Calculated properties

Task: estimate the HSE06 result for monoclinic Cd4HgS3Te2 [Cm, No. 8].
Answer: lattice parameter a 14.45 Å, cell parameter along the b axis 4.358 Å and cell length c 10.64 Å

Task: estimate the r2SCAN result for Mg substituting for In (site 1 of 2) in In2GaAl3P6 [C2] (1 in 6).
Answer: lattice parameter a 5.573 Å, cell parameter along the b axis 17.04 Å, cell length c 5.569 Å, avg. dopant–NN distance (4 neighbors) 2.507 Å and atomic volume change ΔΩ/Ω_0 -0.333 %

Q: What does r2SCAN+D4 give for a neutral O interstitial in Ba2SrAu6 [P-31m] (27-atom cell) (remark: doubtful: the average over energy may be far from the value at the Fermi level itself, and can even change the other way)?
A: The average DOS within approximately ±0.4 eV of the Fermi level is 0.257 states/eV per atom.

Q: What does SevenNet-l3i5+D3(BJ) (machine-learned potential) give for monoclinic In6Ga4As5P3Sb2 [Cm, No. 8]?
A: The bulk modulus is 56 GPa.